DFT results

DFT-PBEsol run on monoclinic Ge1 N4 Si2 (space group Pm), substitutional oxygen impurity at the nitrogen site (site 5 of 8), 1 out of 16 (remark: doubtful) finished: cell spin magnetic moment = 0.166 Bohr magnetons, largest atomic spin magnetic moment = 0.021 Bohr magnetons
DFT-PBE run on cubic CoCuAl intermetallic (space group F-43m), (110)-oriented surface, 7.9 Å thick layer (remark: doubtful: the cells may differ in a second way, such as a distortion that only some of them made, so their differences needn't come from the stated change) finished: density of states within about 0.2 eV of the Fermi energy = 0.847 states/eV per atom, spin polarization near EF = -33.37 %, largest atomic spin magnetic moment = 1.342 Bohr magnetons
DFT (LDA) run on tetragonal NaAlGe (sodium aluminum germanide) (space group P4/nmm), substitutional bismuth impurity at the germanium site, 1 out of 8 (remark: doubtful: it includes the strain energy of another functional's geometry) finished: energy of substitution = 0.33 eV
r2SCAN0 run on trigonal S3 Se1 Sn1 Ti1 (space group P3m1) finished: theoretical width of the largest electronic gap close to EF = 1.631 eV, theoretical electronic gap between occupied and empty levels = 1.631 eV